Calculated properties

Q: What does PBEsol give for YScTa2O8 in P2?
A: The direction-averaged hole mass m_h (harmonic mean) is 1.832 m0.

Q: What does GFN1-xTB (tight binding) give for monoclinic Ti₃HfO₈ in No. 8 ((001) in-plane biaxial strain of -0.75%) (remark: doubtful)?
A: The direction-averaged hole mass m_h (harmonic mean) is 3.273 m0.

Q: What does PBEsol give for monoclinic Rb₃CsSe₆ in No. 8?
A: The direction-averaged hole mass m_h (harmonic mean) is 1.478 m0.

Q: What does r2SCAN give for orthorhombic Ti₂ZrBaO₇ in No. 74?
A: The direction-averaged hole mass m_h (harmonic mean) is 0.795 m0.

Q: What does rSCAN give for Pb2HfZrO6 in P4/mmm (remark: doubtful)?
A: The direction-averaged hole mass m_h (harmonic mean) is 0.768 m0.

Q: What does PBEsol give for Sr2ScNbO6 in P4/mmm (remark: doubtful)?
A: The direction-averaged hole mass m_h (harmonic mean) is 0.747 m0.

Q: What does PBE give for rhombohedral ZrAl₂SrO₆ in No. 155 (remark: doubtful)?
A: The direction-averaged hole mass m_h (harmonic mean) is 1.998 m0.

Q: What does PBEsol give for monoclinic Ga₃LuO₆ in No. 8 (remark: doubtful: it relaxed to a cell whose proportions differ from the given one's by over 8%)?
A: The direction-averaged hole mass m_h (harmonic mean) is 0.804 m0, the polycrystalline shear modulus in the Voigt-Reuss-Hill approximation is 68.70 GPa, the Young's modulus E in the Hill approximation is 176.9 GPa, the Poisson's ratio ν_H in the Hill approximation is 0.288 and the polycrystalline P-wave velocity is 5.908 km/s.

Q: What does PBEsol give for ScInN2 in P4/mmm?
A: The direction-averaged hole mass m_h (harmonic mean) is 0.508 m0, the polycrystalline shear modulus in the Voigt-Reuss-Hill approximation is 121.1 GPa, the Young's modulus E in the Hill approximation is 300.8 GPa, the elastic stiffness constant C11 is 383.3 GPa and the elastic stiffness constant C12 is 82.34 GPa.

Q: What does WC give for Cu2AlGaO4 in P-3m1 (-3% biaxial strain in the (0001) plane) (remark: doubtful)?
A: The direction-averaged hole mass m_h (harmonic mean) is 1.839 m0.

Task: estimate the PBE result for monoclinic TiLi₂O₃ in No. 15 ((001) in-plane biaxial strain of -2.4%) (remark: doubtful).
Answer: direction-averaged hole mass m_h (harmonic mean) 1.077 m0

Task: estimate the LDA result for monoclinic TiSi₃O₈ in No. 12 (at the lattice parameters of GeSi₃O₈).
Answer: direction-averaged hole mass m_h (harmonic mean) 1.399 m0